Computed values

## Zn4P6N12S in #217
GW (G₀W₀@r²SCAN) results
computed band gap: 6.00 eV

## PdMn in #123, uniaxial [001] strain of -0.75%
DFT-LDA results
computed band gap: 0.00 eV

## Zn3Pd2 in #164
HSE results
computed band gap: 0.00 eV

## Sb4SSeTe4, sheet, +2% uniaxial strain along a shortest lattice vector, other dimensions held
HSE06@PBE results
computed band gap: 1.10 eV